formula & case & theory & remark & result \\
\hline
a-HfO$_{2}$ with an OH site density of 6.7 sites/nm² & reaction O-H* + Mo(NtBu)2(NMe2)2 → O-Mo(NtBu)2(NMe2)* + HNMe2 (Mo(NtBu)2(NMe2)2 = bis(tert-butylimido)bis(dimethylamido)molybdenum), 2.39 nm² supercell, gas pressure 10 Pa & transition-state theory on rev-vdW-DF2//r2SCAN+rVV10 & this method missed its lab check on sticking probabilities; one patch of a glass that a learned potential made & Arrhenius activation energy referenced to the adsorbed state at 250 °C 0.10 eV; decadic logarithm of the rate coefficient in s⁻¹ for reaction out of the adsorbed state at 250 °C 12.4; log10 k$_{r}$ (reverse reaction, k$_{r}$ in s⁻¹) at 250 °C 6.7; log10 of the reactive uptake coefficient at 250 °C -0.7 \\
a-Al$_{2}$O$_{3}$ with an OH site density of 7.2 sites/nm² & reaction O-H* + AsH3 → O-AsH2* + H2 (with that O pulled off the surface in the product's settled form, so that the unit has no bond to the surface), 1.11 nm² supercell, gas pressure 10 Pa & transition-state theory on HSE06-D3(BJ)//r2SCAN+rVV10 & r2SCAN+rVV10 missed its lab check on sticking probabilities; a lower path may exist; a product has no bond to the surface, and might desorb; includes a surface proton's move; one patch of a glass that a learned potential made; the slab has a lower form & log10 k$_{r}$ (reverse reaction, k$_{r}$ in s⁻¹) at 250 °C -0.2 \\
pristine Ru(0001) & bis(cyclopentadienyl)dimethylhafnium adsorbed on a full inhibitor layer of acetylacetone (enol) (bound by Hacac → C5H7O2* + ½ H2; 2.5 per nm²), less one molecule per cell,, 1.57 nm² surface unit cell & rev-vdW-DF2//r2SCAN+rVV10 & not checked against measurements & non-dissociative adsorption energy (negative if bound) -0.92 eV \\
pristine Cu(111) & reaction HfCp(NMe2)3 → Hf(C5H5)(NMe2)2* + NMe2* (HfCp(NMe2)3 = (cyclopentadienyl)tris(dimethylamido)hafnium) at a full inhibitor layer of isopropanol (bound by iPrOH → C3H7O* + ½ H2; 3.4 per nm²), less one molecule per cell,, 1.48 nm² supercell, gas pressure 10 Pa & transition-state theory on r2SCAN+rVV10 & not checked against measurements; a lower path may exist; the inhibitors move aside, over an unknown barrier; the product can fall back, so it assumes a further step that takes 1 s; with estimated vibrations & log10 of net reaction events per site per second at 150 °C, disregarding competing reactions -29.3; log10 of net reaction events per site per second at 250 °C, disregarding competing reactions -27.0; log10 of net reaction events per site per second at 350 °C, disregarding competing reactions -25.4 \\
bare cubic TaN(100), distorted & reaction MoOCl4 → MoCl4* + O*, 1.54 nm² cell & rev-vdW-DF2//r2SCAN+rVV10 & not checked against measurements; a structure isn't fully relaxed; its electronic state is in doubt; the ideal slab's distortion is peculiar to this cell & ΔE$_{rxn}$ (separated reactants → adsorbed products, surface annealed) -6.48 eV \\
β-Si3N4(0001) with 6.0 OH and 6.0 NH per nm², carrying the product of O-H* + Ru(dmpd)2 → O-Ru(dmpd)* + Hdmpd & reaction Ru(dmpd)* + H2 → RuH* + Hdmpd, 1.50 nm² surface unit cell & optB88-vdW//r2SCAN+rVV10 & not checked against measurements; a spin crossing wasn't calculated; the precursor's own reaction is doubtful; the saddle may be that of another motion; the slab has a lower form & surface reaction barrier starting from the adsorbed state 0.33 eV; E$_{TS}$ relative to the separated reactants 0.15 eV \\
pristine Pt(111) & reaction C5H7O2* + H2O → Hacac + OH* at a full inhibitor layer of acetylacetone (enol) (bound by Hacac → C5H7O2* + ½ H2; 2.4 per nm²), 1.67 nm² surface unit cell & RPBE//r2SCAN+rVV10 & r2SCAN+rVV10 missed its lab check on layers' densities and losses; a higher saddle may lie on the way & surface reaction barrier starting from the adsorbed state 1.47 eV; E$_{TS}$ relative to the separated reactants 1.63 eV \\
a-SiO$_{2}$ with an OH site density of 4.1 sites/nm² & reaction O-H* + HfCp(NMe2)3 → O-Hf(C5H5)(NMe2)2* + HNMe2 (HfCp(NMe2)3 = (cyclopentadienyl)tris(dimethylamido)hafnium) at a full inhibitor layer of (dimethylamino)dimethyl(octyl)silane (bound by SiMe2(nOct)(NMe2) + H* → SiC10H23* + C2H7N; 2.8 per nm²), 1.45 nm² supercell, gas pressure 10 Pa & transition-state theory on ωB97M-V//r2SCAN+rVV10 & not checked against measurements; from a constrained structure, not a true saddle; one patch of a glass that a learned potential made; the final products' energy is unknown; the slab has a lower form; with estimated vibrations & log10 of net reaction events per site per second at 150 °C, disregarding competing reactions -45.4; log10 of net reaction events per site per second at 250 °C, disregarding competing reactions -37.7; log10 of net reaction events per site per second at 350 °C, disregarding competing reactions -32.4 \\
hydroxylated wurtzite ZnO(0001), with 5.6 bridging OH per nm² & reaction Ru(tmm)(CO)3 → RuC7H6O3* (in which the surface's O-H bond parts; Ru(tmm)(CO)3 = tricarbonyl(trimethylenemethane)ruthenium) at a full inhibitor layer of (dimethylamino)trimethylsilane (bound by SiMe3(NMe2) + H* → SiC3H9* + C2H7N; 2.8 per nm²), 1.44 nm² cell & r2SCAN+rVV10 & not checked against measurements; the polar slab has an unscreened field & E$_{TS}$ relative to the separated reactants 1.34 eV; surface reaction barrier starting from the adsorbed state 1.72 eV; final-state energy with products adsorbed, relative to reactants at infinite separation 0.98 eV \\
Cu2O(100) with 5.6 bridging OH per nm² (a model of copper's native oxide), carrying the product of O-H* + MoO2(acac)2 → O-MoO2(acac)* + Hacac & reaction MoO2(acac)* + H2 → MoHO2* + Hacac, 1.43 nm² cell & r2SCAN+rVV10 & the precursor's own reaction is doubtful & d$_{TS}$(H–O) of the bond formed in the reaction 1.30 angstrom; d$_{TS}$(Mo–H) of the bond formed in the reaction 1.91 angstrom; H-H separation in the transition state, bond broken in the reaction 0.94 angstrom; shorter of the two scissile molybdenum–oxygen bond distances at the transition state 2.05 angstrom; longer of the two scissile Mo–O bond lengths in the TS geometry 2.97 angstrom; lower bound on the imaginary frequency of the transition state 860 cm^-1 \\
GaN(0001) with 3/4 ML OH and 1/4 ML H$_{2}$O on the top-layer Ga atoms & reaction MoCl5 → MoCl5* (in which the surface's O-H bond parts), 1.05 nm² surface unit cell & optB88-vdW//r2SCAN+rVV10 & r2SCAN+rVV10 missed its lab check on barriers; a lower, reacted state exists; from a constrained structure, not a true saddle; includes a surface proton's move; the polar slab has an unscreened field; the slab has a lower form & surface reaction barrier starting from the adsorbed state 1.29 eV \\
pristine W(110) & reaction MoCp2H2 → MoH(C5H5)2* + H* (MoCp2H2 = bis(cyclopentadienyl)dihydridomolybdenum) at a full inhibitor layer of aniline (bound by aniline → C6H6N* + ½ H2; 2.7 per nm²), less one molecule per cell,, 1.48 nm² surface unit cell & optB88-vdW//r2SCAN+rVV10 & not checked against measurements; other bonds change too & final-state energy with products adsorbed, relative to reactants at infinite separation -1.43 eV \\
pristine Ir(111) & MoCl5 adsorbed on a full inhibitor layer of (dimethylamino)trimethylsilane (bound by SiMe3(NMe2) → SiC5H14N* + ½ H2; 1.9 per nm²), less one molecule per cell,, 1.59 nm² surface unit cell & transition-state theory on rev-vdW-DF2//r2SCAN+rVV10 & not checked against measurements; with estimated vibrations & activation energy for molecular desorption from the Arrhenius equation at 400 °C 3.61 eV; log10(k$_{des}$/s⁻¹) for molecular desorption at 250 °C -15.7; log10(k$_{des}$/s⁻¹) for molecular desorption at 400 °C -7.9; log10(k$_{des}$/s⁻¹) for molecular desorption at 550 °C -3.0 \\
clean TiN (100) facet & reaction RuCpEt(CO)2 → Ru(C5H5)Et(CO)* + CO* (RuCpEt(CO)2 = dicarbonyl(cyclopentadienyl)(ethyl)ruthenium) at a full inhibitor layer of butanethiol (bound by BuSH → C4H9S* + ½ H2; 5.6 per nm²), less one molecule per cell,, 1.78 nm² supercell, gas pressure 10 Pa & transition-state theory on optB88-vdW//r2SCAN+rVV10 & not checked against measurements; a higher saddle may lie on the way; a spectator ligand has slipped on or left its metal; an unconfirmed saddle; its electronic state is in doubt; the inhibitors move aside, over an unknown barrier; the product can fall back, so it assumes a further step that takes 1 s; the reference layer relaxed to a lower form; with estimated vibrations & log10 of net reaction events per site per second at 150 °C, disregarding competing reactions -35.4; log10 of net reaction events per site per second at 250 °C, disregarding competing reactions -31.8; log10 of net reaction events per site per second at 350 °C, disregarding competing reactions -29.3 \\
amorphous Ta2O5 with 4.7 OH per nm² & reaction O-H* + Ru(cymene)(chd) → O-Ru(cymene)(chd·H)* (Ru(cymene)(chd) = (1,3-cyclohexadiene)(p-cymene)ruthenium), 1.27 nm² cell, gas at 10 Pa & transition-state theory on rev-vdW-DF2//r2SCAN+rVV10 & this method missed its lab check on sticking probabilities; a lower path may exist; one patch of a glass that a learned potential made; other bonds change too; the product can fall back, so it assumes a further step that takes 1 s; the slab has a lower form & log10 of net reaction events per site per second at 150 °C, disregarding competing reactions -8.4; log10 of net reaction events per site per second at 250 °C, disregarding competing reactions -10.0; log10 of net reaction events per site per second at 350 °C, disregarding competing reactions -11.1; log10 of net reaction events per site per second at 450 °C, disregarding competing reactions -11.9 \\
(110) face of molybdenum with a half monolayer of atomic oxygen adsorbed in threefold hollow positions (2×1 periodicity) & reaction HfCl4 → HfCl3* + Cl* at a full inhibitor layer of butanethiol (bound by BuSH → C4H9S* + ½ H2; 5.0 per nm²), less one molecule per cell,, 1.82 nm² supercell, gas pressure 10 Pa & transition-state theory on rev-vdW-DF2//r2SCAN+rVV10 & not checked against measurements; from a constrained structure, not a true saddle; the inhibitors move aside, over an unknown barrier; the product can fall back, so it assumes a further step that takes 1 s; the reference layer relaxed to a lower form; the top may be a constrained point on the way into the layer; with estimated vibrations & log10 of net reaction events per site per second at 150 °C, disregarding competing reactions -6.8; log10 of net reaction events per site per second at 250 °C, disregarding competing reactions -8.1; log10 of net reaction events per site per second at 350 °C, disregarding competing reactions -8.9 \\